Calculated properties

interstitial P in the subsurface of Al-terminated Al3Ta(110) (most stable subsurface site at depths of 2.15 to 5 Å, 1.4 P per nm²) was studied in rev-vdW-DF2 (remark: metastable, as a structure with a displaced host atom lies over 1 eV lower), where its smallest of the three phosphorus vibration frequencies in the rigid-lattice approximation equals 307 cm^-1, its ν_mid(P) (middle of 3 modes, fixed host) equals 401 cm^-1 and its P vib. freq. (fixed host, max. of 3 modes) equals 551 cm^-1.